Calculated properties

| Compound | System | Method | Remark | Lower limit of log10 of the uptake rate on Ru(0001) over that on SiO2 (150 °C) | Lower limit of log10 of the uptake rate on Ru(0001) over that on SiO2 (250 °C) | Lower limit of log10 of the uptake rate on Ru(0001) over that on SiO2 (350 °C) | Upper limit of log10 of the uptake rate on Ru(0001) over that on SiO2 (150 °C) | Upper limit of log10 of the uptake rate on Ru(0001) over that on SiO2 (250 °C) | Upper limit of log10 of the uptake rate on Ru(0001) over that on SiO2 (350 °C) |
|---|---|---|---|---|---|---|---|---|---|
| bare Ru(0001) as against amorphous SiO2 with 4.1 × 10¹⁴ OH/cm² | initial uptake of (1-ethyl-1,4-cyclohexadiene)(ethylbenzene)ruthenium after the inhibitor acetylacetone (enol) (100 Pa; a full layer wherever it stays), under 10 Pa of precursor | transition-state theory on rev-vdW-DF2//r2SCAN+rVV10 (no better than guessing on published processes) | this method missed its lab check on sticking probabilities; first steps on ideal surfaces, not a film's selectivity; one patch of a glass that a learned potential made; the limits are for a further step that takes 1 s or no time; the reference surface relaxed to a lower form; the slab has a lower form; this approach missed its lab check on selectivity; uptake on Ru(0001) is rough; uptake on SiO2 is rough | -25.9 | -20.7 | -17.1 | -19.8 | -12.9 | -9.9 |